First-principles data

Task: estimate the PBE result for HfZrS$_{4}$ [No. 7].
Answer: mean distance from the Zr site to its 7 nearest neighbours 2.625 Å

Task: estimate the PBEsol result for baddeleyite (zirconia).
Answer: mean distance from the Zr site to its 7 nearest neighbours 2.150 Å